Simulation summary

crystal	space group	functional	B<sub>0</sub> [GPa]
hexagonal NbMo<sub>3</sub>N<sub>4</sub>	P-6m2	DFT (PBEsol)	369